Simulation summary

hybrid DFT (HSE06) gives a random mixed crystal of MgSi0.875Ge0.125As2 (I-42d) a calculated Eg bowing factor of 0.04 eV.
hybrid DFT (HSE06) predicts that a random alloy of As0.733Sb1.267Te3 (R-3m) has a calculated Eg bowing factor of 0.48 eV.
hybrid DFT (HSE06) predicts that a random mixed crystal of ZnSi0.75Sn0.25P2 (I-42d) has a calculated Eg bowing factor of 0.09 eV.
hybrid DFT (HSE06) predicts that a random mixed crystal of CdSiP1.5As0.5 (I-42d) has a calculated Eg bowing factor of 0.32 eV.